DFT results

We ran r2SCAN on L12 TiRh$_3$ (temperature: 300 K) and found that its cubic forces at classical thermal displacements percent of harmonic is 15, its four phonon percent of heat carrying phonons scattering is 17 and its tunnelling percent of conductivity is 1. When FeMo$_3$S$_4$ [P-1, triclinic] (temperature: 300 K) is calculated with r2SCAN, the cubic forces at classical thermal displacements percent of harmonic is 13, the four phonon percent of heat carrying phonons scattering is 23 and the tunnelling percent of conductivity is 13. When sodalite-type Li$_4$Be$_3$(AsO$_4$)$_3$Cl (temperature: 600 K) is calculated with r2SCAN, the cubic forces at classical thermal displacements percent of harmonic is 23, the four phonon percent of heat carrying phonons scattering is 10 and the tunnelling percent of conductivity is 10. When Ca$_2$PI [R-3m, rhombohedral] (temperature: 600 K) is calculated with r2SCAN+rVV10, the cubic forces at classical thermal displacements percent of harmonic is 26, the four phonon percent of heat carrying phonons scattering is 20 and the tunnelling percent of conductivity is 7. We ran r2SCAN on potassium sodalite (K$_4$Al$_3$Si$_3$O$_{12}$Cl) (temperature: 600 K) and found that its cubic forces at classical thermal displacements percent of harmonic is 20, its four phonon percent of heat carrying phonons scattering is 16 and its tunnelling percent of conductivity is 45. We ran r2SCAN on CaZrN$_2$ [R-3m, rhombohedral] (temperature: 600 K) and found that its cubic forces at classical thermal displacements percent of harmonic is 17, its four phonon percent of heat carrying phonons scattering is 15 and its tunnelling percent of conductivity is 7. We ran r2SCAN on Li$_5$NCl$_2$ [R-3m, rhombohedral] (temperature: 300 K) and found that its cubic forces at classical thermal displacements percent of harmonic is 22, its four phonon percent of heat carrying phonons scattering is 18 and its tunnelling percent of conductivity is 19. We ran r2SCAN on GaGeO$_3$ [P-31m, trigonal] (temperature: 600 K) and found that its cubic forces at classical thermal displacements percent of harmonic is 20, its four phonon percent of heat carrying phonons scattering is 6 and its tunnelling percent of conductivity is 4. We ran r2SCAN on beryllium diphosphide [P4$_1$2$_1$2, tetragonal] (temperature: 600 K) and found that its cubic forces at classical thermal displacements percent of harmonic is 21, its four phonon percent of heat carrying phonons scattering is 8 and its tunnelling percent of conductivity is 1. We ran r2SCAN on La$_3$AlVS$_7$ [P6$_3$, hexagonal] (temperature: 600 K) and found that its cubic forces at classical thermal displacements percent of harmonic is 25, its four phonon percent of heat carrying phonons scattering is 7 and its tunnelling percent of conductivity is 20. We ran r2SCAN+rVV10 on NiPdS$_4$ [C2/c, monoclinic] (temperature: 600 K) and found that its cubic forces at classical thermal displacements percent of harmonic is 24, its four phonon percent of heat carrying phonons scattering is 17 and its tunnelling percent of conductivity is 11. We ran r2SCAN on SrTi$_4$(PO$_4$)$_6$ [R-3, rhombohedral] (temperature: 300 K) and found that its cubic forces at classical thermal displacements percent of harmonic is 13, its four phonon percent of heat carrying phonons scattering is 21 and its tunnelling percent of conductivity is 48. We ran r2SCAN+rVV10 on BaAl$_2$SnS$_6$ [C2/c, monoclinic] (temperature: 300 K) and found that its cubic forces at classical thermal displacements percent of harmonic is 18, its four phonon percent of heat carrying phonons scattering is 6 and its tunnelling percent of conductivity is 10. We ran r2SCAN+U on Y$_2$V$_2$O$_7$ [P-1, triclinic] (temperature: 300 K) and found that its cubic forces at classical thermal displacements percent of harmonic is 16, its four phonon percent of heat carrying phonons scattering is 6 and its tunnelling percent of conductivity is 6. We ran r2SCAN+U on In$_3$CrO$_6$ [R-3, rhombohedral] (temperature: 300 K) and found that its cubic forces at classical thermal displacements percent of harmonic is 15, its four phonon percent of heat carrying phonons scattering is 3 and its tunnelling percent of conductivity is 3. When lithium orthotitanate [Cmcm, orthorhombic] (temperature: 600 K) is calculated with r2SCAN, the cubic forces at classical thermal displacements percent of harmonic is 27, the four phonon percent of heat carrying phonons scattering is 13 and the tunnelling percent of conductivity is 21. We ran r2SCAN+U on MnHfO$_3$ [R-3, rhombohedral] (temperature: 300 K) and found that its cubic forces at classical thermal displacements percent of harmonic is 15, its four phonon percent of heat carrying phonons scattering is 8 and its tunnelling percent of conductivity is 5. We ran r2SCAN on Ba3Hf2O5S2 [I4/mmm] (at 300 K) and found that its cubic forces at classical thermal displacements percent of harmonic is 14, its four phonon percent of heat carrying phonons scattering is 11 and its tunnelling percent of conductivity is 5. We ran r2SCAN on Cu$_2$InAlS$_4$ [I-4, tetragonal] (temperature: 300 K) and found that its cubic forces at classical thermal displacements percent of harmonic is 21, its four phonon percent of heat carrying phonons scattering is 16 and its tunnelling percent of conductivity is 2. We ran r2SCAN on SrAgO2 [C2/m] (at 300 K) and found that its cubic forces at classical thermal displacements percent of harmonic is 21, its four phonon percent of heat carrying phonons scattering is 8 and its tunnelling percent of conductivity is 4. We ran r2SCAN on Cu$_2$MgO$_4$ [I4$_1$/amd, tetragonal] (temperature: 300 K) and found that its cubic forces at classical thermal displacements percent of harmonic is 16, its four phonon percent of heat carrying phonons scattering is 8 and its tunnelling percent of conductivity is 3. When TiRhBi [F-43m, cubic] (temperature: 300 K) is calculated with r2SCAN, the cubic forces at classical thermal displacements percent of harmonic is 16, the four phonon percent of heat carrying phonons scattering is 9 and the tunnelling percent of conductivity is 0.00. When AgIn$_5$Se$_4$S$_4$ [P-42m, tetragonal] (temperature: 600 K) is calculated with r2SCAN+rVV10, the cubic forces at classical thermal displacements percent of harmonic is 28, the four phonon percent of heat carrying phonons scattering is 38 and the tunnelling percent of conductivity is 20. We ran r2SCAN+U on Ca$_2$MnFeO$_5$ [Pnma, orthorhombic] (temperature: 600 K) and found that its cubic forces at classical thermal displacements percent of harmonic is 25, its four phonon percent of heat carrying phonons scattering is 12 and its tunnelling percent of conductivity is 37.